First-principles data

Crystal, Space group, Case, Functional, Result
Sc2Cr2CSi2, C2/m, "(100) surface, 8.5 Å film", vdW-DF-cx, density of states within about 0.2 eV of the Fermi level 0.709 states/eV per atom; spin polarisation near the Fermi level 20.49 %; largest spin moment on one atom 2.957 μB
Ca5PdAu4, -, "(110) surface slab, approx. thickness 8 Å, Ag instead of the outermost Au", r²SCAN, density of states within about 0.2 eV of the Fermi level 0.588 states/eV per atom
Rh2Ge, -, "(100) surface slab, approx. thickness 11 Å, Co instead of the outermost Rh", GGA-PBEsol, density of states within about 0.2 eV of the Fermi level 0.949 states/eV per atom; spin polarisation near the Fermi level -29.57 %; largest spin moment on one atom 1.564 μB
CaPtP, P63/mmc, "(11-20) surface plane, 8.0 Å thick", r²SCAN, density of states within about 0.2 eV of the Fermi level 0.634 states/eV per atom